DFT results

| Formula | Method | Remark | Result |
|---|---|---|---|
| In(101) coating on Ti-terminated Ti2GaC(0001) (211 MAX structure) | r2SCAN+rVV10 | - | interface separation energy 3.11 J m-2; work of adhesion (capped at twice the metal surface energy) 1.03 J m-2; equilibrium contact angle 0 °; metal–substrate distance 2.36 Å |
| Rh(110)/SiC(110) (F-43m) | r2SCAN+rVV10 | this method failed a lab check: work of separation | work of separation per unit area 3.86 J m-2 |
| AlAs(110)/MgAl2O4(110) | r2SCAN+rVV10 | - | work of separation per unit area 1.59 J m-2; shortest interatomic distance across the interface 1.81 Å; interface dipole 1.59 eV |
| NiAl(110)/TaO2(100) | r2SCAN+rVV10 | - | work of separation per unit area 1.35 J m-2; shortest interatomic distance across the interface 1.85 Å; ΔΦ (NiAl relative to TaO2) 0.51 eV |
| Cu2SnTe3(010)/InGaSb2(112) [zincblende (110)] | r2SCAN+rVV10 | this method failed a lab check: work of separation | work of separation per unit area 0.92 J m-2 |
| Pnma TiB(001) on Fd-3m CoCr2O4(100) | r2SCAN+rVV10 | this method failed a lab check: work of separation | work of separation per unit area 5.42 J m-2 |
| Pa-3 SrN2O6(100) on Fm-3m SrTe(100) | r2SCAN+rVV10 | - | work of separation per unit area 0.29 J m-2; shortest interatomic distance across the interface 2.62 Å; interface dipole 0.03 eV |
| MgF2(110)/AlInAs2(100) [zincblende (110)] | r2SCAN+rVV10 | - | work of separation per unit area 0.43 J m-2; shortest interatomic distance across the interface 1.83 Å; interface dipole 0.24 eV |
| CuBr(100)/La4Ti3O12(10-14) | r2SCAN+rVV10 | - | work of separation per unit area 0.80 J m-2; shortest interatomic distance across the interface 1.86 Å; interface dipole 2.10 eV |
| Imma Zn2SnO4(010) [spinel (110)] on Fm-3m Li2Se(110) | r2SCAN+rVV10 | - | work of separation per unit area 1.77 J m-2; shortest interatomic distance across the interface 1.86 Å; interface dipole 0.01 eV |
| Mo(110) coating on Si-terminated CoSi(111) (FeSi structure) | r2SCAN+rVV10 | - | interface separation energy 4.62 J m-2; work of adhesion (capped at twice the metal surface energy) 4.62 J m-2; equilibrium contact angle 68 °; metal–substrate distance 1.64 Å |
| TiSi2(001) (Fddd)/ZrAl3(001) | r2SCAN+rVV10 | - | work of separation per unit area 3.03 J m-2; shortest interatomic distance across the interface 2.59 Å; ΔΦ (TiSi2 relative to ZrAl3) -0.46 eV |
| Fm-3m YN(100) on Pm-3m SrTiO3(100) | r2SCAN+rVV10 | - | work of separation per unit area 1.38 J m-2; shortest interatomic distance across the interface 2.01 Å; interface dipole -1.46 eV |
| Sr3BiN(100)/SrWO4(001) | r2SCAN+rVV10 | - | work of separation per unit area 1.23 J m-2; shortest interatomic distance across the interface 1.84 Å; interface dipole -0.84 eV |
| CuS(0001)/Cr3C2(001) | r2SCAN+rVV10 | - | work of separation per unit area 3.72 J m-2; shortest interatomic distance across the interface 2.19 Å; ΔΦ (CuS relative to Cr3C2) -0.91 eV |
| AlP(100)/PtS(101) | r2SCAN+rVV10 | - | work of separation per unit area 1.89 J m-2; shortest interatomic distance across the interface 2.09 Å; interface dipole 0.31 eV |
| MnO(100)/TeO3(12-32) | r2SCAN+rVV10 | - | work of separation per unit area 2.20 J m-2; shortest interatomic distance across the interface 1.87 Å; interface dipole -3.44 eV |
| AlN(10-10)/CaMgC2O6(10-14) | r2SCAN+rVV10 | - | work of separation per unit area 1.80 J m-2; shortest interatomic distance across the interface 1.88 Å; interface dipole 0.81 eV |
| Ba4Ta2O9(10-10)/BeS(110) | r2SCAN+rVV10 | - | work of separation per unit area 0.16 J m-2; shortest interatomic distance across the interface 3.07 Å; interface dipole -0.15 eV |
| Cmcm ZrTe5(010) on Pnma PtGe(011) | r2SCAN+rVV10 | - | work of separation per unit area 0.37 J m-2; shortest interatomic distance across the interface 2.61 Å; ΔΦ (ZrTe5 relative to PtGe) -0.31 eV |
| tetragonal BaTiO3(110)/SrCN2(01-12) | r2SCAN+rVV10 | - | work of separation per unit area 1.42 J m-2; shortest interatomic distance across the interface 2.23 Å |
| ErAs(100)/Ni2Si(100) | r2SCAN+rVV10 | - | work of separation per unit area 2.19 J m-2; shortest interatomic distance across the interface 2.28 Å; ΔΦ (ErAs relative to Ni2Si) -0.49 eV |
| ferroelectric orthorhombic ZrO2(100)/RhF3(01-12) | r2SCAN+rVV10 | - | work of separation per unit area 2.35 J m-2; shortest interatomic distance across the interface 2.00 Å; interface dipole -0.89 eV |
| YbIn(110)/NbSi2(10-10) | r2SCAN+rVV10 | - | work of separation per unit area 2.41 J m-2; shortest interatomic distance across the interface 2.66 Å; ΔΦ (YbIn relative to NbSi2) -0.78 eV |